r²SCAN gives a Zn atom (bonded to 4 O; 2.86 Å from the defect) at an O vacancy holding two H (charge +2; as one H on metal and a hydroxyl; the missing O was bonded to 2 In, 1 Ga and 1 Zn; nearest metals Ga at 1.7 Å, Zn at 2.2 Å, In at 2.3 Å, In at 2.3 Å and In at 3.7 Å) in amorphous InGaZnO4 generated with a cooling rate of 270 K/ps (remark: such values missed their lab check; a learned potential made the glass) a nuclear quadrupole coupling constant C_Q of ⁶⁷Zn of 21.4 MHz and a η (EFG) of 0.61.

HSE06 on r2SCAN geometries gives a Zn atom (bonded to 5 O; to 4 O without the defect; 2.45 Å from the defect) at interstitial H (charge -1; as a hydroxyl; nearest metals Zn at 2.4 Å, Zn at 2.5 Å, Zn at 2.5 Å, Ga at 2.7 Å and In at 2.8 Å) in amorphous multicomponent oxide with In, Ga and Zn cations in a mole ratio of 5:1:6 (remark: such values missed their lab check; a learned potential made the glass; it may ionize in a larger cell; metals trap two of the electrons, and in HSE06 such forms are almost never as stable as charge +1; includes a lasting rearrangement of the glass) a nuclear quadrupole coupling constant C_Q of ⁶⁷Zn of 6.2 MHz.

r²SCAN gives a Zn atom (bonded to 4 O at 1.93 to 2.04 Å) in amorphous multicomponent oxide with In, Ga and Zn cations in a mole ratio of 1:1:4 (no defects, quench #1) (remark: such values missed their lab check; a learned potential made the glass) a nuclear quadrupole coupling constant C_Q of ⁶⁷Zn of 15.3 MHz and a η (EFG) of 0.67.

HSE06 on r2SCAN geometries predicts that a Zn atom (bonded to 4 O; 3.63 Å from the defect) at an O vacancy (charge +2; the missing O was bonded to 4 In and 1 Zn; nearest metals Zn at 2.2 Å, In at 2.5 Å, In at 2.6 Å, In at 2.7 Å and In at 2.8 Å) in amorphous indium-zinc oxide (5:1 In:Zn) (remark: such values missed their lab check; a learned potential made the glass) has a nuclear quadrupole coupling constant C_Q of ⁶⁷Zn of -18.9 MHz.

HSE06 on r2SCAN geometries predicts that a Zn atom (bonded to 4 O; 3.80 Å from the defect) at an O vacancy (charge +2; the missing O was bonded to 2 In and 2 Zn; nearest metals In at 2.2 Å, Zn at 2.3 Å, Zn at 2.4 Å, In at 2.6 Å and Zn at 3.4 Å) in amorphous indium-zinc oxide (1:2 In:Zn) (remark: such values missed their lab check; a learned potential made the glass; includes a lasting rearrangement of the glass) has a nuclear quadrupole coupling constant C_Q of ⁶⁷Zn of -18.5 MHz.

HSE06 on r2SCAN geometries gives a Zn atom (bonded to 4 O; 2.40 Å from the defect) at an O vacancy (charge 0; the missing O was bonded to 1 In and 3 Zn; nearest metals Zn at 1.7 Å, In at 1.9 Å, Zn at 2.1 Å, Zn at 2.4 Å and Zn at 3.2 Å) in amorphous indium-zinc oxide (1:3 In:Zn) (remark: such values missed their lab check; a learned potential made the glass; it may ionize in a larger cell; the sign means little, as η is near 1) a nuclear quadrupole coupling constant C_Q of ⁶⁷Zn of -27.3 MHz.

LAK on r2SCAN geometries gives a Zn atom (bonded to 3 O and 1 H; to 4 O without the defect; 1.84 Å from the defect) (the higher in coupling of 2 such) at an O vacancy holding one H (charge +1; as H on metal; the missing O was bonded to 1 Ga and 3 Zn; nearest metals Zn at 1.7 Å, Zn at 1.9 Å, Zn at 2.2 Å, Ga at 2.9 Å and Zn at 2.9 Å) in amorphous multicomponent oxide with In, Ga and Zn cations in a mole ratio of 1:3:6 (remark: such values missed their lab check; a learned potential made the glass; the sign means little, as η is near 1) a nuclear quadrupole coupling constant C_Q of ⁶⁷Zn of 23.4 MHz.

HSE06 on r2SCAN geometries predicts that a Zn atom (bonded to 4 O; 3.02 Å from the defect) at interstitial H (charge -1; as H on metal; nearest metals Zn at 1.7 Å, Zn at 2.0 Å, Zn at 2.2 Å, Zn at 3.0 Å and Ga at 3.2 Å) in amorphous gallium-zinc oxide (1:5 Ga:Zn) (remark: such values missed their lab check; a learned potential made the glass; usually not the lowest form at this charge) has a nuclear quadrupole coupling constant C_Q of ⁶⁷Zn of 23.2 MHz.

r²SCAN predicts that a Zn atom (bonded to 4 O; 3.23 Å from the defect) at an O vacancy (charge +2; the missing O was bonded to 3 In and 1 Zn; nearest metals In at 2.1 Å, In at 2.2 Å, Zn at 2.3 Å, In at 2.7 Å and Zn at 3.2 Å) in amorphous indium-zinc oxide (2:1 In:Zn) (remark: such values missed their lab check; a learned potential made the glass; includes a lasting rearrangement of the glass) has a nuclear quadrupole coupling constant C_Q of ⁶⁷Zn of 37.5 MHz and a η (EFG) of 0.72.

HSE06 on r2SCAN geometries gives a Zn atom (with a share of the trapped electrons; neighbours O at 1.88, 2.04 and 2.25 Å; nearest metal In at 2.86 Å; 1.59 Å from the defect) at an O vacancy (charge 0; the missing O was bonded to 2 In and 2 Zn; nearest metals Zn at 1.6 Å, In at 1.9 Å, In at 2.2 Å, Zn at 2.4 Å and In at 3.5 Å) in amorphous In-Ga-Zn oxide (In:Ga:Zn = 2:1:1) (remark: such values missed their lab check; a learned potential made the glass; the sign means little, as η is near 1) a nuclear quadrupole coupling constant C_Q of ⁶⁷Zn of 24.8 MHz and a η (EFG) of 0.96.

HSE06 on r2SCAN geometries gives a Zn atom (bonded to 4 O; 3.76 Å from the defect) at interstitial H (charge -1; as a hydroxyl; nearest metals Ga at 2.5 Å, In at 2.7 Å, Ga at 2.8 Å, In at 3.0 Å and Zn at 3.1 Å) in amorphous multicomponent oxide with In, Ga and Zn cations in a mole ratio of 1:1:2 (remark: such values missed their lab check; a learned potential made the glass; the structure isn't a minimum in HSE06; metals trap two of the electrons, and in HSE06 such forms are almost never as stable as charge +1; includes a lasting rearrangement of the glass) a nuclear quadrupole coupling constant C_Q of ⁶⁷Zn of 17.9 MHz.

r²SCAN predicts that a Zn atom (bonded to 3 O; to 4 O without the defect; 3.99 Å from the defect) at an O vacancy (charge +2; the missing O was bonded to 4 Zn; nearest metals Zn at 1.9 Å, Zn at 2.0 Å, Zn at 2.1 Å, Zn at 2.5 Å and Zn at 2.9 Å) in amorphous indium-zinc oxide (1:5 In:Zn) (remark: such values missed their lab check; a learned potential made the glass) has a nuclear quadrupole coupling constant C_Q of ⁶⁷Zn of 49.0 MHz and a η (EFG) of 0.47.

HSE06 on r2SCAN geometries predicts that a Zn atom (bonded to 4 O; 3.46 Å from the defect) at an O vacancy (charge 0; the missing O was bonded to 2 In, 1 Ga and 1 Zn; nearest metals In at 1.7 Å, Zn at 1.9 Å, In at 2.5 Å, Ga at 2.6 Å and Zn at 3.5 Å) in amorphous multicomponent oxide with In, Ga and Zn cations in a mole ratio of 4:2:3 (remark: such values missed their lab check; a learned potential made the glass; it may ionize in a larger cell) has a nuclear quadrupole coupling constant C_Q of ⁶⁷Zn of 33.6 MHz.

HSE06 on r2SCAN geometries predicts that a Zn atom (bonded to 4 O; 3.38 Å from the defect) at interstitial H (charge +1; as a hydroxyl; nearest metals Ga at 2.3 Å, Zn at 2.4 Å, Ga at 3.3 Å, Zn at 3.3 Å and Zn at 3.4 Å) in amorphous In-Ga-Zn oxide (In:Ga:Zn = 1:3:2) (remark: such values missed their lab check; a learned potential made the glass) has a nuclear quadrupole coupling constant C_Q of ⁶⁷Zn of -7.9 MHz.